Computed values

hydroxylated monoclinic HfO₂ (1̄11) facet with 2.3 terminal OH and 2.3 μ-OH groups per nm², surface O atom (bonded to 2 H and Hf; donating an H bond to Cl; 0.2 Å above the adsorbate-free surface's top heavy atom) beside reacted Si2Cl6 (split into Cl5Si2 (on Hf and O) and Cl (on Hf)), coverage = 0.76/nm2
functional: r2SCAN on r2SCAN+rVV10 geometries
remark: other products may be lower
Bader charge of O (ground state): -1.34 e
Bader charge of O (with the core hole, counting its charge): -0.88 e

amorphous Al2O3 with 7.2 OH per nm², surface O atom (bonded to H and 2 Al; donating an H bond to O; 2.5 Å below the adsorbate-free surface's top heavy atom) beside reacted SiHCl3 (split into Cl2H2OSi (with OH from the slab, with no bond to the surface) and Cl (on Al)), coverage 0.90 per nm²
functional: r2SCAN on r2SCAN+rVV10 geometries
remark: one small patch, and a learned potential made the glass; the surface is metastable, as it has a lower form; other products may be lower
Bader charge of O (ground state): -1.55 e
Bader charge of O (with the core hole, counting its charge): -0.93 e